Relaxed structures from a DFT study of these cases:
- cleavage on the (111) plane of AlSb (F-43m)
- the (111) surface of AlSb (F-43m)

They can include metastable forms, forms that only their symmetry keeps from distorting, and reference structures, such as a clean host or a free molecule. Many lattices were held, and may come from another functional. Learned potentials proposed many of the starting structures, and made any amorphous part.

A slab (6 Al and 6 Sb atoms), relaxed in r2SCAN with the first 4 atoms held:
12
Lattice="4.3669 0 0 2.1834 3.7818 0 0 0 31.2" pbc="T T F"
Sb 0 0 13.381
Al 2.183 1.261 14.272
Sb 2.183 1.261 16.947
Al 4.367 2.521 17.838
Sb 2.183 1.261 6.244
Al 4.367 2.521 7.11
Sb 4.367 2.521 9.825
Al 0 0 10.688
Sb 4.367 2.521 20.534
Al 0 0 21.403
Sb 0 0 24.117
Al 2.183 1.261 24.908

A slab (6 Al and 6 Sb atoms), relaxed in r2SCAN with the first 4 atoms held:
12
Lattice="4.3669 0 0 2.1834 3.7818 0 0 0 31.2" pbc="T T F"
Sb 0.001 0.001 13.381
Al 2.184 1.262 14.272
Sb 2.184 1.262 16.947
Al 4.368 2.523 17.838
Sb 2.179 1.265 6.264
Al 4.363 2.525 7.113
Sb 4.366 2.524 9.824
Al 4.366 0.002 10.694
Sb 4.359 2.527 20.524
Al 4.359 0.007 21.447
Al 2.176 1.267 23.171
Sb 4.359 0.007 24.192

A slab (6 Al and 6 Sb atoms, net moment 1.4 μB), relaxed in r2SCAN with the first 4 atoms held:
12
Lattice="4.3669 0 0 2.1834 3.7818 0 0 0 31.2" pbc="T T F"
Sb 0 0 13.381
Al 2.183 1.261 14.272
Sb 2.183 1.261 16.947
Al 4.367 2.521 17.838
Sb 2.183 1.261 6.32
Al 4.367 2.521 7.108
Sb 4.367 2.521 9.822
Al 0 0 10.694
Sb 4.367 2.521 20.524
Al 0 0 21.401
Sb 0 0 24.101
Al 2.183 1.261 24.914

A slab (6 Al and 6 Sb atoms, net moment 0.9 μB), relaxed in r2SCAN with the first 4 atoms held:
12
Lattice="4.3669 0 0 2.1834 3.7818 0 0 0 31.2" pbc="T T F"
Sb 0.001 0.001 13.381
Al 2.184 1.262 14.272
Sb 2.184 1.262 16.947
Al 4.368 2.523 17.838
Sb 2.185 1.272 6.323
Al 4.367 2.532 7.112
Sb 4.365 2.522 9.825
Al 4.365 0 10.698
Sb 4.364 2.516 20.524
Al 2.18 3.775 21.446
Al 2.197 1.255 23.176
Sb 2.199 3.777 24.192

A slab (24 Al and 24 Sb atoms, net moment 3.6 μB), relaxed in r2SCAN with the first 16 atoms held:
48
Lattice="8.7337 0 0 4.3669 7.5636 0 0 0 31.2" pbc="T T F"
Sb 0.001 0.001 13.381
Sb 4.368 0.001 13.381
Sb 2.184 3.783 13.381
Sb 6.551 3.783 13.381
Al 2.184 1.262 14.272
Al 6.551 1.262 14.272
Al 4.368 5.044 14.272
Al 8.735 5.044 14.272
Sb 2.184 1.262 16.947
Sb 6.551 1.262 16.947
Sb 4.368 5.044 16.947
Sb 8.735 5.044 16.947
Al 4.368 2.523 17.838
Al 8.735 2.523 17.838
Al 6.551 6.305 17.838
Al 10.918 6.305 17.838
Sb 2.244 1.228 6.321
Sb 6.61 1.228 6.321
Sb 4.427 5.01 6.321
Sb 8.794 5.01 6.321
Al 4.426 2.489 7.109
Al 8.793 2.489 7.109
Al 6.609 6.271 7.109
Al 10.976 6.271 7.109
Sb 4.374 2.519 9.823
Sb 8.741 2.519 9.823
Sb 6.558 6.301 9.823
Sb 10.924 6.301 9.823
Al 2.189 3.78 10.694
Al 6.556 3.78 10.694
Al 4.373 7.562 10.694
Al 8.74 7.562 10.694
Sb 4.348 2.534 20.526
Sb 8.714 2.534 20.526
Sb 6.531 6.316 20.526
Sb 10.898 6.316 20.526
Al 4.345 0.015 21.455
Al 8.712 0.015 21.455
Al 6.528 3.796 21.455
Al 10.895 3.796 21.455
Al 2.156 1.279 23.21
Al 6.523 1.279 23.21
Al 4.339 5.06 23.21
Al 8.706 5.06 23.21
Sb 4.34 0.018 24.212
Sb 8.706 0.018 24.212
Sb 6.523 3.8 24.212
Sb 10.89 3.8 24.212

A slab (12 Al and 12 Sb atoms, net moment 2.4 μB), relaxed in r2SCAN with the first 8 atoms held:
24
Lattice="4.3669 0 0 0 7.5636 0 0 0 31.2" pbc="T T F"
Sb 0.001 0.001 13.381
Sb 2.184 3.783 13.381
Al 2.184 1.262 14.272
Al 0.001 5.044 14.272
Sb 2.184 1.262 16.947
Sb 0.001 5.044 16.947
Al 0.001 2.523 17.838
Al 2.184 6.305 17.838
Sb 2.172 1.304 6.319
Sb 4.355 5.085 6.319
Al 4.355 2.564 7.107
Al 2.172 6.345 7.107
Sb 0 2.52 9.821
Sb 2.184 6.302 9.821
Al 2.184 3.78 10.694
Al 0 7.562 10.694
Sb 0.003 2.504 20.525
Sb 2.186 6.286 20.525
Al 2.186 3.758 21.468
Al 0.003 7.54 21.468
Al 2.189 1.27 23.295
Al 0.006 5.051 23.295
Sb 0.006 0.01 24.258
Sb 2.189 3.792 24.258

A slab (12 Al and 12 Sb atoms), relaxed in r2SCAN with the first 4 atoms held:
24
Lattice="4.3669 0 0 0 7.5636 0 0 0 34.8" pbc="T T F"
Sb 2.184 1.261 16.947
Sb 0 5.042 16.947
Al 0 2.521 17.838
Al 2.184 6.303 17.838
Sb 0 1.81 6.999
Al 2.184 0.497 7.794
Sb 0 2.423 9.807
Sb 2.184 6.349 9.81
Al 2.184 3.766 10.584
Al 0 7.505 10.849
Sb 2.184 3.795 13.291
Sb 0 0.01 13.47
Al 2.184 1.295 14.298
Al 0 5.029 14.274
Sb 0 2.479 20.491
Sb 2.184 6.33 20.508
Al 2.184 3.783 21.29
Al 0 7.545 21.509
Sb 2.184 3.786 23.908
Sb 0 7.516 24.212
Al 2.184 1.281 25.019
Al 0 4.909 25.026
Al 2.184 2.96 26.968
Sb 0 4.344 27.653

A slab (24 Al and 24 Sb atoms), relaxed in r2SCAN with the first 16 atoms held:
48
Lattice="8.7337 0 0 4.3669 7.5636 0 0 0 31.2" pbc="T T F"
Sb 0 0 13.381
Sb 4.367 0 13.381
Sb 2.183 3.782 13.381
Sb 6.55 3.782 13.381
Al 2.183 1.261 14.272
Al 6.55 1.261 14.272
Al 4.367 5.042 14.272
Al 8.734 5.042 14.272
Sb 2.183 1.261 16.947
Sb 6.55 1.261 16.947
Sb 4.367 5.042 16.947
Sb 8.734 5.042 16.947
Al 4.367 2.521 17.838
Al 8.734 2.521 17.838
Al 6.55 6.303 17.838
Al 10.917 6.303 17.838
Sb 2.169 0.778 5.998
Sb 4.551 4.386 6.024
Sb 8.517 4.386 6.02
Al 10.9 5.348 6.532
Al 6.535 5.899 7.057
Sb 6.536 0.399 7.166
Al 4.218 1.993 7.178
Al 8.853 1.995 7.178
Sb 4.311 2.501 9.842
Sb 8.761 2.503 9.841
Sb 6.534 6.203 9.776
Sb 10.902 6.507 9.755
Al 10.904 3.849 10.607
Al 0.075 0.003 10.7
Al 4.262 0.001 10.7
Al 6.537 3.717 10.679
Sb 4.386 2.532 20.552
Sb 8.754 2.532 20.552
Sb 6.57 6.317 20.551
Sb 10.937 6.313 20.552
Al 0.018 0.012 21.464
Al 4.388 0.012 21.464
Al 2.203 3.793 21.465
Al 6.57 3.795 21.458
Al 4.388 2.537 23.382
Al 8.756 2.537 23.382
Al 6.572 6.321 23.382
Al 10.939 6.317 23.382
Sb 0.021 0.017 24.215
Sb 4.39 0.016 24.215
Sb 2.206 3.797 24.217
Sb 6.572 3.799 24.21

A slab (24 Al and 24 Sb atoms), relaxed in r2SCAN with the first 12 atoms held:
48
Lattice="8.7337 0 0 4.3669 7.5636 0 0 0 33.9" pbc="T T F"
Sb 0 0 16.055
Sb 4.367 0 16.055
Sb 2.183 3.782 16.055
Sb 6.55 3.782 16.055
Al 2.183 1.261 16.947
Al 6.55 1.261 16.947
Al 4.367 5.043 16.947
Al 8.734 5.043 16.947
Sb 2.183 1.261 19.621
Sb 6.55 1.261 19.621
Sb 4.367 5.043 19.621
Sb 8.734 5.043 19.621
Al 13.093 7.553 7.794
Sb 8.729 5.038 8.646
Sb 2.069 1.188 8.988
Sb 6.651 1.191 8.988
Sb 4.36 5.155 8.988
Al 4.359 2.51 9.51
Al 8.728 2.69 9.913
Al 6.695 6.206 9.915
Al 10.761 6.208 9.915
Sb 4.363 2.515 12.302
Sb 8.73 2.525 12.559
Sb 6.552 6.294 12.561
Sb 10.907 6.294 12.56
Al 4.363 0.022 13.375
Al 2.204 3.763 13.375
Al 6.522 3.763 13.375
Al 13.096 7.56 13.389
Al 4.366 2.521 20.504
Al 8.735 2.518 20.503
Al 6.548 6.306 20.503
Al 10.92 6.305 20.524
Sb 4.36 2.518 23.174
Sb 8.756 2.518 23.173
Sb 6.561 6.322 23.172
Sb 10.923 6.306 23.204
Al 6.557 3.785 24.008
Al 0.014 0.005 24.132
Al 4.368 0.008 24.138
Al 2.19 3.779 24.137
Sb 6.552 3.775 26.729
Sb 0.27 0.148 26.831
Sb 4.102 0.15 26.835
Al 6.553 1.063 26.801
Sb 2.185 3.47 26.834
Al 4.204 5.132 26.8
Al 8.899 5.132 26.803
